Calculated properties

Crystal, Symmetry, Case, Theory, Maximum first-shell Ti–neighbour separation r_max [Å], Average lateral strain [%]
C54 titanium disilicide, Fddd, -0.75% axial strain in the [010] direction, PBEsol, 2.730, 0.048